Q: What does TPSS give for chalcopyrite silver thioaluminate (space group I-42d) (at 3 GPa)?
A: The calculated minimum direct energy gap is 2.258 eV.
Measurements on AgAlS2 (chalcopyrite, I-42d) at ambient pressure find a band gap of 3.13 eV.

Q: What does DFT-PBEsol give for Al₆N₂P₃As (space group Cm)?
A: The volume is 17 A^3/atom.

Task: estimate the AM05 result for MgZnSeTe (space group R3m) (remark: without LO-TO splitting).
Answer: highest-frequency Γ mode without LO–TO splitting 307 cm^-1

Q: What does r2SCAN+D3(BJ) give for In₂TeS₄ (space group C2/m)?
A: The volume is 26 A^3/atom.

Task: estimate the DFT-PBEsol result for Ga2AlB2N5 (space group Imm2) (+1.8% shear strain between [010] and [001]).
Answer: strong optical absorption onset E_onset at 10 μm⁻¹ 4.454 eV, power reflection coefficient at 589 nm 17.09 %, index of refraction n for 589 nm light 2.410, k (589 nm) 0.000, index of refraction n for 193 nm light 3.052 and k (193 nm) 0.800

Task: estimate the DFT-HSE06 result for CaGeTe₂ (space group P4/mmm).
Answer: mass per unit volume 5.140 g/cm³, mean nearest-neighbour (NN) spacing 3.088 Å, a-axis length 4.367 Å, cell parameter along the c axis 6.234 Å and average of the 6 shortest interatomic distances from the Ge site 3.097 Å

Task: estimate the DFT-r2SCAN result for UPt2Si2 (space group I4/mmm).
Answer: largest on-site spin moment 2.330 μ_B
As measured, UPt2Si2 (P4/nmm) has an ordered moment of 1.67 μB (for U).

Task: estimate the PET-OMat-S (machine-learned potential) result for PbTeWO6 (space group P3) (remark: without LO-TO splitting).
Answer: highest-frequency Γ mode without LO–TO splitting 802 cm^-1